Computed values

In the lab, HfO2 (phase not stated) shows an electron affinity of 2.5 eV. According to OFR2, a (100) slab of HfO₂ (hafnium oxide) [C2/m] (d_slab = 7.7 Å) has an electron affinity of 2.8 eV.